First-principles data

Calculations on a Sr2In3Bi2(100) slab [C2/m] (d_slab = 16.8 Å) with MS1 yield a theoretical energy band gap of 0.00 eV.
Calculations on a Ti2Pd2GaBi(110) slab [I-42d] (d_slab = 4.3 Å) with optB88-vdW (remark: doubtful: the gap is so narrow that the bands may be crossed or inverted) yield a theoretical energy band gap of 0.05 eV.
Calculations on a Zr2SbP(11-20) slab [P63/mmc] (d_slab = 7.6 Å) with HSE06 yield a theoretical energy band gap of 0.00 eV.
With HSE06, we obtain for a (110) film of NaBa2RuO6 (about 12 Å thick, with S for the outermost O) (remark: doubtful) a theoretical energy band gap of 0.21 eV.
Calculations on InPS [P21/m] with LDA yield a theoretical energy band gap of 0.00 eV.
Calculations on a CdZnS2(110) slab [Pmn21] (d_slab = 6.8 Å) with r2SCAN+rVV10+SOC yield a theoretical energy band gap of 2.33 eV.
With RS-DDH, we obtain for Nb2O5 [C2/m] (remark: doubtful: a label or description may not fit the structure that was computed) a theoretical energy band gap of 4.79 eV. In the lab, Nb2O5 (phase not stated) shows a band gap of 3.4 eV (approximate).
Calculations on a NaBaHgBi(110) slab [F-43m] (d_slab = 8.5 Å) with r2SCAN+SOC yield a theoretical energy band gap of 0.23 eV.
With PBEsol, we obtain for GeSi2N4 [Pm] a theoretical energy band gap of 3.63 eV.
With AM05, we obtain for the (001) surface of monoclinic wolframite-type CuWO4 [P2/c] (10.0 Å film) (remark: not the ground state; doubtful: the smearing may have much effect on the result) a theoretical energy band gap of 0.00 eV. Experimentally, CuWO4 (phase not stated) has a band gap of 2.3 eV (approximate, n-type).
With PBEsol, we obtain for an Ag4CuS2(0001) slab [R-3m] (d_slab = 7.1 Å) a theoretical energy band gap of 0.00 eV.
Calculations on a sheet of CBiO3 [R-3m] (1 layer) with r2SCAN+rVV10 yield a theoretical energy band gap of 2.80 eV.
Calculations on CoPt2Ni2Si4 [P3m1] with r2SCAN yield a theoretical energy band gap of 0.00 eV.
With PBEsol, we obtain for MgBePbGeP4 [I-4] a theoretical energy band gap of 0.38 eV.
With HSE06, we obtain for Mg4Pb4TeS3Se4 [P1] a theoretical energy band gap of 1.29 eV.
With LDA, we obtain for a film with its surfaces parallel to the (101) planes of Ti2WSi2 (film thickness ~11 Å, plane indexed on the ordered lattice, Hf replacing the outermost Ti atoms) a theoretical energy band gap of 0.00 eV.
Calculations on Rh2Pd13 [P-1] with HSE06 yield a theoretical energy band gap of 0.00 eV.
With r2SCAN, we obtain for Mg3CdZn2S6 [Cm] a theoretical energy band gap of 2.45 eV.
With PBEsol, we obtain for a MgLa2O4(110) slab [Cmce] (d_slab = 7.5 Å) a theoretical energy band gap of 3.11 eV.
Calculations on NiAgCu2Al6 [Cm] with PBEsol yield a theoretical energy band gap of 0.00 eV.
Calculations on a SnSiO4(010) slab [Cmmm] (d_slab = 6.4 Å) with PBEsol yield a theoretical energy band gap of 1.70 eV.
Calculations on a Ta4Ga2N(100) slab [Pbam] (d_slab = 7.2 Å) with PBEsol yield a theoretical energy band gap of 0.00 eV.
Calculations on a MnGaSn(001) slab [I4/mmm] (d_slab = 6.1 Å) with PBEsol yield a theoretical energy band gap of 0.00 eV.
With HSE06+D3(BJ), we obtain for As4SO3 [P1] a theoretical energy band gap of 1.07 eV.